When Mn$_5$Ge (Cmmm, No. 65) is calculated with PET-OMat-S (machine-learned potential), the minimum optical phonon frequency ω$_{min}$ at the Γ point (imaginary modes negative) is 164.8 cm⁻¹.
When Ta$_4$WN$_5$ (P$\bar{6}$m2, No. 187) is calculated with vdW-DF-cx, the computed E$_g$ is 0.0 eV.
We ran PET-MAD-S 1.6 (machine-learned potential) on LaScSe$_2$ (R3m, No. 160) and found that its cell volume per atom is 25 Å3/atom.
We ran PET-OMAD-S (machine-learned potential) on SrCa2Zn (P4mm) and found that its formation energy is -0.1 eV/atom.
When VCo$_2$ (Immm, No. 71) (lattice fixed to that of WCo$_2$) is calculated with DFT-PBEsol, the magnetic moment per atom is 0.5 μB/atom.
We ran DFT-PBEsol on hexagonal perovskite barium nickel trioxide ((0001)-plane biaxial strain: +2%) and found that its minimum optical phonon frequency ω$_{min}$ at the Γ point (imaginary modes negative) is -31.53 cm⁻¹.
When SnTiSSe$_3$ (P3m1, No. 156) is calculated with r2SCAN+D3(BJ) (remark: doubtful: the gap is so narrow that the bands may be crossed or inverted), the computed min. direct gap is 0.371 eV.
We ran PET-OMat-S (machine-learned potential) on D022 VAl$_3$ (applied [100]–[001] shear of +4.5%) (remark: without LO-TO splitting) and found that its top zone-centre optical mode is 386 cm⁻¹.
We ran MS0 on Ti$_4$NiPt$_3$Ge$_4$ (P$\bar{4}$3m, No. 215) and found that its cell volume per atom is 17 Å3/atom.
When ordered Sc$_{0.4}$Al$_{0.6}$N (Imm2, No. 44) is calculated with DFT-r2SCAN (remark: doubtful), the orientationally averaged effective hole mass (harmonic average) is 4.304 m_e.
When Hf2SnZrSe8 (P3m1) is calculated with r2SCAN+rVV10, the formation energy is -1.3 eV/atom.
We ran SCAN on KScO$_2$ (P6$_3$/mmc, No. 194) and found that its computed E$_g$ is 4.3 eV.